Calculated properties

- amorphous In-Ga oxide (In:Ga = 1:2), O atom (bonded to 1 In and 2 Ga; 3.52 Å from the defect) at an O vacancy holding one H (charge +1; as H on metal; the missing O was bonded to 4 In; nearest metals In at 2.1 Å, In at 2.2 Å, In at 2.3 Å, Ga at 3.3 Å and In at 3.6 Å): DFT-r2SCAN (remark: not checked against measurements; a learned potential made the glass; without the cell's charged background, about 0.2 eV higher per unit of positive charge; with the core hole its sign may differ) O 1s XPS binding energy shift (initial-state approximation) referenced to the mean of all O sites in the defect-free film 0.63 eV, initial-state O 1s core-level binding energy shift relative to the same atom in the defect-free structure 0.14 eV
- gaseous LuH3, name: lutetium trihydride: ωB97M-V without VV10//ωB97X-D3(BJ) electric dipole moment 0.05 D
- dissociative electron attachment to gas-phase TiCl(OH) producing TiCl⁻ and OH: B2GP-PLYP-D3(BJ)//ωB97X-D3(BJ) (remark: not checked against measurements) thermochemical onset at 0 K 4.21 eV
- polar orthorhombic (Pca21) Hf0.5Zr0.5O2 with Gd on 18.8% of the cation sites and compensating vacancies on 4.69% of the O sites, stress-free, one quasi-random Hf13Zr13Gd6O61 cell, single domain, axis 1 the long one and 3 along the polarization as counted from fluorite: DFT-HSE06 (remark: not checked against measurements; the polar phase is strongly distorted; a more distorted form of the stress-free polar phase is lower) elastic constant C11 311 GPa, elastic constant C22 370 GPa, elastic constant C33 366 GPa, elastic constant C23 129 GPa, elastic constant C13 100 GPa, elastic constant C12 125 GPa
- a-Si3N4 with an areal density of 4.3 per nm² for NH2 and 4.3 per nm² for NH, reaction [C2HN3]H* + RuO4 → [C2HN3]ORuO2(OH)* at a full inhibitor layer of 1,2,4-triazole (bound by triazole + NH2* → C2H2N3* + NH3; 3.4 per nm²), less one molecule per cell,, surface cell area 1.16 nm², p = 10 Pa: transition-state theory on HSE06-D3(BJ)//r2SCAN+rVV10 (remark: not checked against measurements; its edge-sharing tetrahedra may be unusually reactive; one patch of a glass that a learned potential made; the slab has a lower form; with estimated vibrations) common logarithm of the net per-site reaction rate in s⁻¹ at 150 °C, competition from other reactions ignored -5.1, common logarithm of the net per-site reaction rate in s⁻¹ at 250 °C, competition from other reactions ignored -4.0, common logarithm of the net per-site reaction rate in s⁻¹ at 350 °C, competition from other reactions ignored -3.3
- the aqueous equilibrium [TeOF3(OH)2]⁻ ⇌ [TeO2F3(OH)]²⁻ + H⁺: PBE0-D3(BJ)/SMD//B3LYP-D4 with 12 explicit outer waters (remark: the same calculation in ωB97M-V/SMD missed its lab check; the method's mean absolute error on like measurements is 2.2 log units) ionisation constant pKa at 25 °C 5.5
- free pair of neutral ruthenium and iridium atoms, lowest-energy state found, zero impact parameter, as a function of c.m. collision energy: scalar-relativistic PBE0 (remark: not checked against measurements) r_min at 300 eV 0.956 Å, r_min at 1000 eV 0.729 Å, r_min at 3000 eV 0.536 Å
- amorphous In-Ga-Zn-O (In:Ga:Zn = 5:1:6), Zn atom (bonded to 4 O; 3.84 Å from the defect) at an O vacancy holding two H (charge 0; as two H on metals; the missing O was bonded to 2 In and 1 Ga; nearest metals Ga at 1.8 Å, In at 2.1 Å, Zn at 3.0 Å, In at 3.2 Å and Zn at 3.4 Å): LAK on r2SCAN geometries (remark: such values missed their lab check; a learned potential made the glass; includes a lasting rearrangement of the glass; the sign means little, as η is near 1) ⁶⁷Zn NMR quadrupolar coupling parameter C_Q 14.3 MHz
- alpha-quartz SiO2 (P3_221, trigonal), H–Sn complex (H_i–Sn_Si), charge -1, atom: O with 1 H at 0.99 Å and 1 Si at 1.58 Å, 1.0 Å from the defect: DFT-r2SCAN ground-state partial charge on oxygen from Bader analysis -1.52 e, Δq_Bader(O) relative to the pristine bulk 0.10 e
- AlN(10-10) (clean surface), surface N atom (bonded to H and 3 Al; 0.1 Å above the adsorbate-free surface's top heavy atom) beside reacted acetylacetone (enol) (split into C5H7O2 (on Al and N) and H (on N)), coverage 1.08 × 10¹⁴ cm⁻²: PBEsol ΔSCF on r2SCAN+rVV10 geometries (remark: its lab check passed, but had no case like this; other products may be lower) N 1s core-level binding energy (CLBE, from the surface's pre-adsorption vacuum level, aligned to one measured peak) 402.48 eV, N 1s relative binding energy (substrate line set to zero) 1.12 eV
- vitreous HfSiO4, one Kr atom, closest guest–host pair Kr···O at 2.58 Å, in one cell's bottleneck, bounded by a ring of 1 Hf, 5 Si and 6 O and centred 1.86 Å from the nearest atom of the glass without the guest: PBE0-D3(BJ) on r2SCAN+rVV10 geometries (remark: not checked against measurements; a learned potential made the glass) activation energy of permeability (peak of the lowest-barrier path across the glass, gas-phase reference) 2.95 eV, diffusion energy barrier ΔE_diff (top of the easiest pathway through the glass, with the lowest-energy site as zero) 2.79 eV
- Si2H6(a) → 2 SiH3(a) over the Ni/Si-terminated NiSi(111) facet: r2SCAN+rVV10//rev-vdW-DF2 (remark: not checked against measurements) reaction energy for separately adsorbed reactants and products -1.47 eV